Simulation summary

ordered Si1.5Ge1.5N4 (Pm) by MACE-MPA-0+D3(BJ) (machine-learned potential) → energy of mixing from Ge3N4 and Si3N4 in the P63/m structure 9.915 meV/atom